{"compound": "Al5InN6", "space_group": "P31m", "method": "DFT (PBEsol)", "total (electronic + ionic) dielectric constant": 9.4}
{"compound": "CaF6Rb2Zn", "space_group": "Fm-3m", "method": "DFT (PBEsol)", "total (electronic + ionic) dielectric constant": 9.3}